[rev-vdW-DF2] reaction RhCp(CO)2* + H* → Rh(CO)2* + CpH* on Rh(211) precovered with 11.2 H per nm², surface cell area 1.78 nm² (remark: the barrier may be too low, as DFT didn't follow the whole path; DFT didn't follow the whole path): Rh–C distance in the transition state, breaking bond = 2.50 Å, length of the forming C-H bond in the transition state = 1.54 Å, rigid-slab imaginary frequency at the first-order saddle point, given as a positive number = 787 cm⁻¹, net Bader charge of the adsorbate at the transition state = -0.30 e, ZPE difference between transition state and initial state = -0.03 eV